DFT results

Task: estimate the GGA-PBEsol result for ordered Sn0.75Si0.25O2 in #21 (remark: doubtful).
Answer: directionally averaged hole effective mass (harmonic mean) 3.053 m_0

Q: What does DFT-LDA give for BaSrCa4P4 in #12 (remark: doubtful)?
A: The directionally averaged hole effective mass (harmonic mean) is 0.823 m_0.

Q: What does GGA-PBEsol give for Sn2NiF6 in #147?
A: The directionally averaged hole effective mass (harmonic mean) is 4.575 m_0, the G_Hill is 16.64 GPa, the polycrystalline Young's modulus (Hill) is 40.42 GPa, the C11 is 80.12 GPa, the C12 is 29.37 GPa and the C13 is 6.18 GPa.

Q: What does HISS give for ScSeS in P-1 (remark: doubtful)?
A: The directionally averaged hole effective mass (harmonic mean) is 0.645 m_0.

Task: estimate the r2SCAN+rVV10 result for NiC4N2H8O4 in #12.
Answer: directionally averaged hole effective mass (harmonic mean) 1.397 m_0 and maximum site-projected spin moment 1.677 μ_B

Task: estimate the r²SCAN result for Cd5SeS2Te2 in #8.
Answer: directionally averaged hole effective mass (harmonic mean) 0.453 m_0 and energy of mixing ΔE_mix (reference states: Cd5S3Te2 and Cd5Se3Te2, both in space group Imm2) 1.682 meV atom⁻¹

Q: What does GGA-PBEsol give for Li12Ta3BiO16 in #160 (remark: doubtful)?
A: The directionally averaged hole effective mass (harmonic mean) is 2.504 m_0.

Q: What does LDA+SOC give for an atomically thin sheet of AlSiTe in #166 (thickness 1 layer)?
A: The directionally averaged hole effective mass (harmonic mean) is 2.893 m_0.

Task: estimate the r²SCAN result for Cd4OSe3 in #31.
Answer: directionally averaged hole effective mass (harmonic mean) 0.246 m_0

Q: What does r²SCAN give for MgZn3Ge2Si2O12 in #1 (remark: doubtful)?
A: The directionally averaged hole effective mass (harmonic mean) is 3.110 m_0.

Q: What does r2SCAN+rVV10 give for a sheet of InSbSe in Pm (4 layers) (remark: doubtful: the gap is so narrow that the bands may be inverted)?
A: The directionally averaged hole effective mass (harmonic mean) is 1.601 m_0.

Task: estimate the HSE result for Ga2Al2PSbAs2 in #6 (remark: doubtful).
Answer: directionally averaged hole effective mass (harmonic mean) 0.329 m_0

Task: estimate the rVV10 result for MgV2Cl6 in C2/m (remark: not the ground state; doubtful).
Answer: directionally averaged hole effective mass (harmonic mean) 5.827 m_0

Task: estimate the HSE result for Ba4S3O in #215 (remark: doubtful).
Answer: directionally averaged hole effective mass (harmonic mean) 4.058 m_0

Task: estimate the WC result for Al2SeSTe in #9 (remark: doubtful).
Answer: directionally averaged hole effective mass (harmonic mean) 1.757 m_0

Task: estimate the r²SCAN result for HfZr3Mn4Rh4Ge4 in #215.
Answer: directionally averaged hole effective mass (harmonic mean) 0.286 m_0 and energy of mixing ΔE_mix (reference states: ZrMnRhGe and HfMnRhGe, both in space group F-43m) -0.248 meV atom⁻¹

Q: What does r²SCAN give for Ca6SiGeO2 in #225 (remark: doubtful: the gap is so narrow that the bands may be inverted)?
A: The directionally averaged hole effective mass (harmonic mean) is 0.062 m_0.

Task: estimate the r2SCAN+rVV10 result for LiMnCl3 in #148 (remark: doubtful).
Answer: directionally averaged hole effective mass (harmonic mean) 2.425 m_0

Task: estimate the r²SCAN result for AlIn5Sb6 in #157.
Answer: directionally averaged hole effective mass (harmonic mean) 0.067 m_0, G_Hill 23.90 GPa, polycrystalline Young's modulus (Hill) 61.06 GPa, energy of mixing ΔE_mix (reference states: InSb and AlSb, both in space group P63mc) 1.537 meV atom⁻¹, isotropic Poisson ratio (VRH) 0.278 and estimated Vickers hardness (empirical correlation) 3.609 GPa

Q: What does LDA+SOC give for an atomically thin sheet of SiSe2 in #115 (layer count 3)?
A: The directionally averaged hole effective mass (harmonic mean) is 0.506 m_0.

Task: estimate the r2SCAN+rVV10 result for AuHgS in #12 (remark: doubtful).
Answer: directionally averaged hole effective mass (harmonic mean) 0.394 m_0

Task: estimate the rVV10 result for an atomically thin sheet of SrThBr6 in #51 (thickness 1 layer).
Answer: directionally averaged hole effective mass (harmonic mean) 0.949 m_0

Task: estimate the GGA-PBEsol result for MgCu2TiS4 in #82 (remark: doubtful).
Answer: directionally averaged hole effective mass (harmonic mean) 1.158 m_0

Task: estimate the N12 result for Na4Lu4SeS7 in #160.
Answer: directionally averaged hole effective mass (harmonic mean) 0.532 m_0

Task: estimate the r2SCAN+SOC result for Cs2GeBr6 in #225.
Answer: directionally averaged hole effective mass (harmonic mean) 1.537 m_0

Q: What does DFT-LDA give for ZnSbI in #63?
A: The directionally averaged hole effective mass (harmonic mean) is 0.160 m_0.

Q: What does mTASK give for CsBr2F in #123 (remark: doubtful)?
A: The directionally averaged hole effective mass (harmonic mean) is 2.362 m_0.

Task: estimate the AM05 result for Cd2SiGeO6 in #146 (remark: doubtful).
Answer: directionally averaged hole effective mass (harmonic mean) 2.277 m_0

Q: What does GGA-PBEsol give for Hg2TeO4 in P2/c (remark: doubtful)?
A: The directionally averaged hole effective mass (harmonic mean) is 0.688 m_0.

Q: What does r2SCAN+rVV10 give for LaPbSbO6 in #149 (remark: doubtful)?
A: The directionally averaged hole effective mass (harmonic mean) is 3.441 m_0.

Q: What does r²SCAN give for SrTlO2Br in #11 (remark: doubtful)?
A: The directionally averaged hole effective mass (harmonic mean) is 3.457 m_0.

Q: What does HSE give for CdIn2GeN4 in #121?
A: The directionally averaged hole effective mass (harmonic mean) is 0.301 m_0.